crystal	space group	functional	result
Au3BaMg9	C2/m	r²SCAN	Bader partial charge averaged over Ba sites 0.98 e; Bader partial charge averaged over Mg sites 1.04 e; Bader partial charge averaged over Au sites -3.34 e
CrFeMgO4	P4_122	r2SCAN+U	absolute difference between majority- and minority-spin VBM energies 0.55 eV; energy separation between the spin-up and spin-down conduction band minima 1.99 eV
indium niobate (InNbO4)	C2/m	r²SCAN	electron DOS mass mde 6.4 m_0; effective DOS Nc (T = 300 K) 4.1e+20 cm^-3; ΔE to next CB 0.26 eV; hole effective mass mh* 3.0 m_0; valence band DOS mass 5.9 m_0; effective density of states for holes at T = 300 K 3.6e+20 cm^-3
Ba2Cu2LaNbO8	I4/mcm	r2SCAN shifted to the HSE06 gap	refractive index for 589 nm light polarised normal to the c axis 2.53; refractive index nc at 589 nm 2.15
AlAsBr6	C2/m	r2SCAN+rVV10	zz component of the Al electric-field-gradient tensor in its principal axis system -1.70 ×10²¹ V/m²; asymmetry parameter of the electric field gradient at Al 0.22; size of the Al NMR quadrupolar coupling CQ 6.04 MHz; max. NQR freq. (Al) 1.79 MHz; zz component of the As electric-field-gradient tensor in its principal axis system 17.2 ×10²¹ V/m²; asymmetry parameter of the electric field gradient at As 0.80
SrMg4In8	I4/mmm	r²SCAN	volume 25.2 A^3/atom
La3Mg7Pt4	C2/m	r²SCAN	Bader partial charge averaged over La sites 1.39 e; Bader partial charge averaged over Mg sites 1.26 e; Bader partial charge averaged over Pt sites -3.24 e
Pt4Ti3	R-3	r²SCAN	unscreened free-carrier plasma energy ħω_p 2.36 eV; lowest of the three principal unscreened plasma energies 2.09 eV; lowest-energy plasmon 12.03 eV; αs (opaque sample) 43 %; luminous transmittance of a 10 nm thick film 20 %; spectral width of the indefinite-permittivity range 0.00 eV
lead titanium oxide (PbTiO3)	R-3	r2SCAN shifted to the HSE06 gap	direct absorption onset at α = 1 μm⁻¹ 3.82 eV; calculated absorption onset relative to the band gap 0.67 eV; direct absorption onset at α = 10 μm⁻¹ 4.44 eV; direct-transition absorption coefficient α(589 nm) 0.00 per μm; photovoltaic efficiency limit of a 0.5 μm film from direct optical transitions 0.2 %
TlNpS2Cl	P21/m	r2SCAN+rVV10	average electron effective mass 8.30 m_0
Sr3PdIn3Ge2	P-62m	r²SCAN	bulk resistivity times mean free path along the axis where the product is largest 29.9 ×10⁻¹⁶ Ω m²
AgO3Ru	R-3	r²SCAN	energy above hull (E_hull) 0.0 meV/atom; cohesive energy per atom 4.34 eV per atom; mass per unit volume 6.72 g/cm^3
NaPo2Sb	C2/c	r2SCAN+rVV10	N(EF) with SOC 0.04 per eV per atom
AlHf5In2	I4/mmm	r²SCAN	unscreened free-carrier plasma energy ħω_p 3.79 eV; lowest of the three principal unscreened plasma energies 2.59 eV; lowest-energy plasmon 14.78 eV; αs (opaque sample) 42 %; luminous transmittance of a 10 nm thick film 23 %; spectral width of the indefinite-permittivity range 0.00 eV
BrClF4Fr2Os	Fmm2	r²SCAN	hole effective mass along [001] 9.3 m_0; hole effective mass along b 13 m_0; hole effective mass along the a axis 19 m_0
F2InOW	P4/mmm	r2SCAN+U	elastic constant C11 219 GPa; elastic constant C12 40.1 GPa; elastic constant C13 56.5 GPa; elastic constant C33 295 GPa; elastic constant C44 20.6 GPa; elastic constant C66 3.3 GPa